With r2SCAN+rVV10, we obtain for monoclinic sodium metathioantimonite (NaSbS2) (P21/c) a mass per unit volume of 3.70 g cm⁻³, a decomposition energy ΔE_d (compound minus competing phases) of 5 meV/atom and a cohesive energy of 3.33 eV per atom. Experiment gives NaSbS2 (β, NaCl type, high-temperature modification, Fm-3m) a density of 3.6 g/cm³ (X-ray density).
Calculations on HfCd (Pm-3m) with r²SCAN yield a formation enthalpy of 0.0 eV per atom.
With r2SCAN+rVV10, we obtain for orthorhombic VCrN2 (Pmm2) (remark: the magnetic order is undecided) a net magnetic moment μ of 0.0 Bohr magnetons per atom.
Calculations on monoclinic Se2Br (Cm) with r2SCAN+rVV10 yield a mass per unit volume of 4.05 g cm⁻³, a decomposition energy ΔE_d (compound minus competing phases) of 109 meV/atom and a cohesive energy of 2.25 eV per atom.
Calculations on tetragonal Cu6TlS4 (I4/mmm) with r²SCAN yield a net magnetic moment μ of 0.0 Bohr magnetons per atom.
Calculations on monoclinic RuCl2F2 (P21/c) with r2SCAN+rVV10 yield a mass per unit volume of 3.98 g cm⁻³, a decomposition energy ΔE_d (compound minus competing phases) of 55 meV/atom and a cohesive energy of 3.58 eV per atom.
With r2SCAN+U, we obtain for Na5Fe4O9 (Imm2) a mass per unit volume of 3.21 g cm⁻³ and a decomposition energy ΔE_d (compound minus competing phases) of 113 meV/atom.
With r²SCAN, we obtain for cubic CeB3C3 (Pm-3n) a net magnetic moment μ of 0.1 Bohr magnetons per atom.